- gas-phase ligand exchange between SiCl(CH3)3 and BH3 to form SiH(CH3)3 and BH2Cl: ωB97M-V//ωB97X-D3(BJ) (remark: not checked against measurements) enthalpy change from reactants to products at 298 K 17.1 kJ mol⁻¹, Gibbs free energy change for the reaction at 100 °C and 1 bar 11.4 kJ mol⁻¹, Gibbs free energy change for the reaction at 200 °C and 1 bar 10.1 kJ mol⁻¹, Gibbs free energy change for the reaction at 300 °C and 1 bar 8.8 kJ mol⁻¹, Gibbs free energy change for the reaction at 400 °C and 1 bar 7.6 kJ mol⁻¹
- rutile cell of 16 TiO2 formula units with 2 Ti replaced with Al and 1 O atom removed, most stable structure found, monoclinic Cm, (110) film epitaxially constrained to RuO2, axes referred to ideal rutile with a ≤ b: DFT-LDA (remark: not checked against measurements; the rutile cell can't hold a distortion that may lower it; for one orientation of the dopants) a 4.443 Å, lattice constant b 4.443 Å, c-axis lattice constant 3.077 Å, V per formula unit 30.36 Å3, maximum angular distortion of the unit cell from 90° 1.4 degrees
- Ta_6 cluster on 1L-WSe2, prior to any reaction with the substrate: r2SCAN+rVV10 (remark: this method missed its lab check) energy of the heaped or upright form less the flat-lying form -3.93 eV
- monoclinic gallium sesquioxide, N_O defect, O site in a shell of 3 Ga, mean radius 1.91 Å, charge states +4 and +3 with net moments of 1 μB and 0 μB respectively: HSE (remark: it has rearranged away from the named sites; the same atoms are lower as another defect; one charge is never the lowest (negative U); the spin is unsure; such barriers missed their lab check, and real ones can be far lower) classical electron trapping barrier from configuration-coordinate potential energy curves, defect charge +4 before capture 0.47 eV, ΔE_b for e⁻ capture (Marcus), initial charge state +4 0.29 eV
- amorphous SiO2, one HF molecule, at one cell's bottleneck, in a ring of 10 Si and 10 O atoms, centred 2.52 Å from the nearest atom of the undisturbed glass, closest contact H to O 2.42 Å: PBE0-D3(BJ) on r2SCAN+rVV10 geometries (remark: not checked against measurements; a learned potential made the glass; a lower path may be missing) permeation barrier (highest point on the lowest-barrier path through the glass, relative to the free gas) -0.17 eV, E_a for diffusion (highest transition state on the easiest route through the glass vs. the most stable site) 0.24 eV
- amorphous HfO2 surface with an OH density of 6.7 nm⁻², reaction O-H* + Hf(OtBu)4 → O-Hf(OtBu)3* + tBuOH (Hf(OtBu)4 = tetrakis(tert-butoxo)hafnium) at a full inhibitor layer of bis(dimethylamino)dimethylsilane (bound by SiMe2(NMe2)2 + H* → SiC4H12N* + C2H7N; 1.7 per nm²), less one molecule per cell,, in-plane cell area 1.19 nm²: r2SCAN+rVV10 (remark: not checked against measurements; one patch of a glass that a learned potential made) transition-state energy referenced to the reactants at infinite separation -1.04 eV, shift of the transition-state energy by the inhibitor, inhibited less uninhibited surface, each at its best site 1.04 eV, reaction energy with the products still adsorbed, referenced to the separated reactants -1.42 eV, reaction energy including product desorption, relative to the separated reactants -1.03 eV
- C dangling bond back-bonded to three Si atoms near the interface of SiO2 on the polar (0001) and (000-1) faces of 4H-SiC, 0.8 Å into the 4H-SiC from interface 2, the C face, (000-1), of 4H-SiC against SiO2, total charge -1, reaction: C-H + H in a bond of the channel → bare C + H2: HISS (remark: one path at one site in one model; the same calculation in HSE06 missed its lab check) energy of the initial state relative to the neutral dangling bond alone, H2 in the gas and an electron at the conduction edge of 4H-SiC -0.94 eV, energy of the transition state relative to the neutral dangling bond alone, H2 in the gas and an electron at the conduction edge of 4H-SiC 0.28 eV, energy of the final state relative to the neutral dangling bond alone, H2 in the gas and an electron at the conduction edge of 4H-SiC -0.80 eV
- O vacancy near the amorphous SiO2/amorphous InGaZnO4 interface, 1.2 Å inside amorphous InGaZnO4 from interface 2, site with 3 bonds to In, E_F set at E_V of amorphous InGaZnO4, exchange with O2 molecules: HSE (remark: one site in one model; not converged with the cell's size; an unsure charge correction; not checked against measurements) formation energy of the -2 charge state 9.38 eV
- titanium(III) nitride in Fm-3m, vacancy-mediated migration of Ni, substitutional on the N site, paired with V_N: RPBE on r2SCAN geometries (remark: not checked against measurements) solute–vacancy binding enthalpy at 0 K (positive when the pair is bound) 0.03 eV
- third transition state in the aqueous cleavage of the Ge-Ge bond of GeH2(GeH3)-GeH3 (a cluster model of germanium) by F⁻ with NH4⁺, 3 further explicit waters, etchant at 1 mol/L, its parts already together, direct path with no adduct; at this point: H transfer: ωB97M-V/SMD//B3LYP-D4 IAO atomic charge at the Ge centre 0.69 e, IAO charge on the leaving Ge -0.12 e
- Cd-doped wurtzite ZnO with Cd on 25% of cation sites, (0001) film, biaxial strain ε = -1%, one quasi-random cation arrangement in a Zn36Cd12O48 cell: r²SCAN (remark: not checked against measurements) thickness-extensional coupling factor squared, k_t² 7.7 %
- H_i in amorphous InGaZnO4 with a low mass density of 5.53 g/cm³, simulation cell of 168 atoms, sample ID 2: HISS + transition-state theory with r2SCAN prefactors (remark: a learned potential made the glass; the activation energy is too high, to judge by measurements) common logarithm of the defect's diffusion coefficient in cm² s⁻¹, charge state +1, 100 °C -19.4, common logarithm of the defect's diffusion coefficient in cm² s⁻¹, charge state +1, 200 °C -15.6, common logarithm of the defect's diffusion coefficient in cm² s⁻¹, charge state +1, 300 °C -13.0, common logarithm of the defect's diffusion coefficient in cm² s⁻¹, charge state +1, 400 °C -11.2
- amorphous gallium zinc oxide with an atomic Ga:Zn ratio of 5:1, Ga atom (neighbours O at 1.81, 1.84 and 1.86 Å; nearest metal Ga at 2.84 Å; 1.74 Å from the defect) with the most spin in its sphere at an O vacancy holding one H (charge 0; as H on metal; the missing O was bonded to 3 Ga; nearest metals Ga at 1.6 Å, Ga at 1.7 Å, Ga at 1.9 Å, Zn at 3.2 Å and Ga at 3.3 Å): r²SCAN (remark: not checked against measurements; a learned potential made the glass; this method's Ga and In couplings were 30 to 70% too small in two measured radicals; the isotropic part lacks core polarization; this form is never the stable one in HSE06) Ga-69 isotropic HFCC 1633 MHz, smallest-magnitude principal value of the ⁶⁹Ga hyperfine tensor 1571 MHz, intermediate-magnitude principal value of the ⁶⁹Ga hyperfine tensor 1572 MHz, gallium-69 principal hyperfine parameter A of largest magnitude 1755 MHz
- diamond cubic elemental silicon, Ag_Si defect, most stable geometry for each charge state: HSE (remark: the spin is unsure) V_rel (q = +1, E_F = VBM) 5.7 Å3, relaxation volume (charge state +1, electron reservoir at the CBM) 2.9 Å3, dΔE_f/dε for (001) in-plane biaxial strain (positive in tension), q = +1, ε_F = 0 at the VBM -44 meV/%, lowest slope of formation energy vs. tensile strain among defect orientations, uniaxial stress along [110], charge +1, Fermi level at the valence band maximum -51 meV/%, upper limit over orientations of the formation energy vs. tensile strain slope, uniaxial stress along [110], charge +1, Fermi energy at the valence band edge 10 meV/%
- anation of aqueous [MnCl(H2O)5]²⁺ by Cl⁻ yielding [MnCl2(H2O)4]⁺ + H2O: PBE0-D3(BJ)/SMD//B3LYP-D4 with 12 explicit outer waters (remark: the same calculation in ωB97M-V/SMD missed its lab check; the method's mean absolute error on like measurements is 2.2 log units) log10 of the complex formation constant at 25 °C -1.4
- gaseous RhCp(NH3), name: ammine(cyclopentadienyl)rhodium: ωB97M-V//ωB97X-D3(BJ) (remark: the singlet is spin-contaminated, so the true gap is probably about twice this) triplet-to-singlet electronic energy change 0.24 eV
- process CF2ClI(g) + e⁻ → CF2I(g) + Cl⁺(g) + 2e⁻: PBE0-D3(BJ)//ωB97X-D3(BJ) 0 K thermochemical threshold energy 16.27 eV
- gas-phase dissociation SnMe4⁺ → SnMe3⁺ + CH3: ωB97M-V//ωB97X-D3(BJ) (remark: not checked against measurements) 0 K dissociation energy 0.68 eV
- cubic rocksalt (B1) AlN with calcium and tantalum substituting 4.17% and 2.08% of the cations, respectively, no applied stress, one SQS realization with cell contents Al45Ca2TaN48: DFT-LDA (remark: the same calculation in HSE06 missed its lab check) calculated VBM–CBM gap (counting any defect levels) 2.06 eV
- the reaction MoH2(Cp)* → MoH2* + (Cp)* on Si-terminated Mo3Si(110): optB88-vdW//rev-vdW-DF2 (remark: the same calculation in rev-vdW-DF2 missed its lab check) forward activation barrier from the adsorbed reactant 2.27 eV
- CHCHCCHCHO* + O* -> CCHCCHCHO* + OH* on Ru (0001): RPBE//rev-vdW-DF2 (remark: not checked against measurements) reaction energy for separately adsorbed reactants and products 0.46 eV
- rutile TiO2, (101) film at +0.5% biaxial strain, space group P1, the ideal rutile cell's axes: r2SCAN+rVV10 (remark: not checked against measurements; its symmetry isn't settled) a 4.596 Å, lattice constant b 4.607 Å, c-axis lattice constant 2.947 Å, V per formula unit 31.20 Å3, maximum angular distortion of the unit cell from 90° 0.4 degrees
- the gas-phase reaction HfCpCl3 + Si(OOH)(OSiH3)3 → Hf(OOSi(OSiH3)3)CpCl2 + HCl, second reactant: a molecular model of a hydroperoxide; surface modeled: silica: ωB97X-D3(BJ) (remark: the new group bends back onto the metal, which a surface may not allow) new Hf–O bond length in the first product 2.03 Å, Mayer bond order of the first product's new hafnium–oxygen bond 0.81, q_Hirshfeld(Hf) in product 1 0.58 e
- the product complex of the gas-phase ligand exchange GaF3 + SiH2Cl2 → GaClF2 + SiH2ClF, singlet: ωB97X-D3(BJ) separation of the silicon and fluorine atoms between which the reaction forms a bond 1.66 Å, Si-F Mayer bond order (bond formed by the reaction) 0.86